Computed values

We ran HSE on ordered SnGeSe0.5S2.5 [P21, no. 4] (remark: doubtful: it includes the strain energy of another functional's geometry) and found that its energy of mixing from SnGeSe3 and SnGeS3 in the P21/c structure is 1.427 meV/atom.